PBEsol run on tetragonal BaCaVO4 (space group No. 107), under biaxial strain of +1.5% in the (100) plane finished: net spin moment = 0.1 μB/atom
PBE run on tetragonal ordered InP0.5As0.5 (space group No. 122), uniaxial strain ∥ [001]: +1% finished: mean transverse strain ε_trans = -0.347 %